DFT results

Compound	System	Theory	Remark	Result
Ir(211) surface with a cyclopentadienyl adlayer	1.82 nm² of surface per periodic cell	rev-vdW-DF2	not checked against measurements	average formation energy per adsorbate at a coverage of 3.8 nm⁻², relative to gas-phase CH4 and H2 4.36 eV
Cp-covered Si-terminated Mo3Si(110)	2.03 nm² of surface per periodic cell	r²SCAN+rVV10//rev-vdW-DF2	not checked against measurements	average formation energy per adsorbate at a coverage of 3.9 nm⁻², relative to gas-phase CH4 and H2 6.26 eV; average formation energy per adsorbate at a coverage of 4.4 nm⁻², relative to gas-phase CH4 and H2 6.38 eV; average formation energy per adsorbate at a coverage of 4.9 nm⁻², relative to gas-phase CH4 and H2 6.58 eV; average formation energy per adsorbate at a coverage of 5.9 nm⁻², relative to gas-phase CH4 and H2 6.82 eV
SiH/TaSi2(10-12) adlayer system with Si termination	1.53 nm² of surface per periodic cell	rev-vdW-DF2	not checked against measurements	average formation energy per adsorbate at a coverage of 0.7 nm⁻², relative to gas-phase SiH4 and H2 -0.72 eV; average formation energy per adsorbate at a coverage of 2.0 nm⁻², relative to gas-phase SiH4 and H2 -0.80 eV; average formation energy per adsorbate at a coverage of 3.9 nm⁻², relative to gas-phase SiH4 and H2 -0.78 eV; average formation energy per adsorbate at a coverage of 5.9 nm⁻², relative to gas-phase SiH4 and H2 -0.66 eV; average formation energy per adsorbate at a coverage of 9.8 nm⁻², relative to gas-phase SiH4 and H2 -0.44 eV
adlayer of WCp on Si-terminated tetragonal WSi2(112)	1.24 nm² of surface per periodic cell	rev-vdW-DF2	not checked against measurements	average formation energy per adsorbed species at 0.8 per square nanometre, referred to solid tungsten and the gases CH4 and H2 3.85 eV; average formation energy per adsorbed species at 1.6 per square nanometre, referred to solid tungsten and the gases CH4 and H2 3.87 eV; average formation energy per adsorbed species at 2.4 per square nanometre, referred to solid tungsten and the gases CH4 and H2 3.92 eV; average formation energy per adsorbed species at 3.2 per square nanometre, referred to solid tungsten and the gases CH4 and H2 3.96 eV; average formation energy per adsorbed species at 4.0 per square nanometre, referred to solid tungsten and the gases CH4 and H2 4.53 eV
Al(CH3)/Al3Ta(110) adlayer system with Al termination	1.4 nm² of surface per periodic cell	r²SCAN+rVV10//rev-vdW-DF2	not checked against measurements	average formation energy per adsorbed species at 0.7 per square nanometre, referred to solid aluminum and the gases CH4 and H2 0.68 eV; average formation energy per adsorbed species at 5.7 per square nanometre, referred to solid aluminum and the gases CH4 and H2 0.24 eV; average formation energy per adsorbed species at 8.6 per square nanometre, referred to solid aluminum and the gases CH4 and H2 0.22 eV; average formation energy per adsorbed species at 9.3 per square nanometre, referred to solid aluminum and the gases CH4 and H2 0.30 eV; average formation energy per adsorbed species at 10.0 per square nanometre, referred to solid aluminum and the gases CH4 and H2 0.39 eV; average formation energy per adsorbed species at 11.5 per square nanometre, referred to solid aluminum and the gases CH4 and H2 0.60 eV
overlayer of OH on Si-terminated MnP-type RhSi(011) (axes b < a < c)	1.58 nm² of surface per periodic cell	optB88-vdW//rev-vdW-DF2	not checked against measurements; the surface itself rearranges; at best metastable in rev-vdW-DF2	average formation energy per adsorbate at a coverage of 13.9 nm⁻², relative to gas-phase H2O and H2 -0.73 eV
CH2CHCH2* adlayer on Ni–Si-terminated NiSi(010) (cell axes b < a < c)	1.16 nm² of surface per periodic cell	rev-vdW-DF2	not checked against measurements; lies above a mixture of thinner and denser layers in rev-vdW-DF2	average formation energy per adsorbate at a coverage of 6.1 nm⁻², relative to gas-phase CH4 and H2 2.71 eV
layer of P adatoms on the (211) surface of Rh	1.07 nm² of surface per periodic cell	RPBE//rev-vdW-DF2	the surface itself rearranges	average formation energy per adsorbate at a coverage of 16.9 nm⁻², relative to gas-phase PH3 and H2 -0.77 eV
an adlayer of CH3C on N-terminated ε-TaN(10-11)	1.12 nm² cell	rev-vdW-DF2	not checked against measurements; the surface itself rearranges; a forced packing, past saturation	average formation energy per adsorbate at a coverage of 11.6 nm⁻², relative to gas-phase CH4 and H2 2.55 eV
surface-bound SiH on the Si-terminated (112) plane of tetragonal-phase MoSi2	1.24 nm² of surface per periodic cell	rev-vdW-DF2	not checked against measurements; lies above a mixture of thinner and denser layers in rev-vdW-DF2	average formation energy per adsorbate at a coverage of 2.4 nm⁻², relative to gas-phase SiH4 and H2 -0.23 eV
HCOO adlayer on the Co(0001) surface	0.85 nm² of surface per periodic cell	RPBE//rev-vdW-DF2	not checked against measurements	average formation energy per adsorbate at a coverage of 1.2 nm⁻², relative to gas-phase H2O, CH4 and H2 1.88 eV; average formation energy per adsorbate at a coverage of 2.4 nm⁻², relative to gas-phase H2O, CH4 and H2 1.86 eV; average formation energy per adsorbate at a coverage of 3.5 nm⁻², relative to gas-phase H2O, CH4 and H2 1.89 eV; average formation energy per adsorbate at a coverage of 4.7 nm⁻², relative to gas-phase H2O, CH4 and H2 1.89 eV; average formation energy per adsorbate at a coverage of 5.9 nm⁻², relative to gas-phase H2O, CH4 and H2 2.05 eV; average formation energy per adsorbate at a coverage of 7.1 nm⁻², relative to gas-phase H2O, CH4 and H2 2.18 eV
CH3C adlayer on the Ru/Si-terminated RuSi(110) surface (CsCl structure)	0.97 nm² of surface per periodic cell	r²SCAN+rVV10//rev-vdW-DF2	not checked against measurements	average formation energy per adsorbate at a coverage of 1.0 nm⁻², relative to gas-phase CH4 and H2 2.13 eV; average formation energy per adsorbate at a coverage of 2.1 nm⁻², relative to gas-phase CH4 and H2 2.12 eV; average formation energy per adsorbate at a coverage of 3.1 nm⁻², relative to gas-phase CH4 and H2 2.14 eV; average formation energy per adsorbate at a coverage of 6.2 nm⁻², relative to gas-phase CH4 and H2 2.18 eV; average formation energy per adsorbate at a coverage of 7.2 nm⁻², relative to gas-phase CH4 and H2 2.18 eV; average formation energy per adsorbate at a coverage of 8.2 nm⁻², relative to gas-phase CH4 and H2 2.32 eV
an adlayer of atomic Ni on Si-terminated NiSi2(111)	1.15 nm² cell	r²SCAN+rVV10//rev-vdW-DF2	not checked against measurements; the surface itself rearranges; may include the slab's own magnetism; may be far too high, as forms that rebuild the surface were set aside	average formation energy per adsorbate at a coverage of 23.4 nm⁻², relative to bulk Ni 0.07 eV
an adlayer of dmap on Al/Ni-terminated NiAl(110)	0.94 nm² cell, dmap: 1-dimethylamino-2-propoxide	optB88-vdW//rev-vdW-DF2	not checked against measurements; the surface itself rearranges; a forced packing, past saturation	mean energy of formation per adspecies at a surface density of 5.3 nm⁻², relative to CH4, H2O, NH3 and H2 gases 4.06 eV
N/γ-TiAl(110) (Al-terminated)	1.37 nm² of surface per periodic cell	r²SCAN+rVV10//rev-vdW-DF2	not checked against measurements; the slab's lower magnetic state isn't used	average formation energy per adsorbate at a coverage of 0.7 nm⁻², relative to gas-phase N2 -2.24 eV; average formation energy per adsorbate at a coverage of 2.2 nm⁻², relative to gas-phase N2 -2.24 eV
CH3C* on Hf/N-terminated HfN(100)	1.03 nm² of surface per periodic cell	r²SCAN+rVV10//rev-vdW-DF2	not checked against measurements; the program warned about an electronic state	average formation energy per adsorbate at a coverage of 6.8 nm⁻², relative to gas-phase CH4 and H2 2.85 eV; average formation energy per adsorbate at a coverage of 7.8 nm⁻², relative to gas-phase CH4 and H2 2.93 eV; average formation energy per adsorbate at a coverage of 8.8 nm⁻², relative to gas-phase CH4 and H2 3.01 eV; average formation energy per adsorbate at a coverage of 9.7 nm⁻², relative to gas-phase CH4 and H2 3.16 eV